Calculated properties

CH₃CC(ads) on CoSi₂(110) with Co/Si termination; rev-vdW-DF2 (remark: this method missed its lab check); formation energy relative to CH₄(g) and H₂(g): 3.50 eV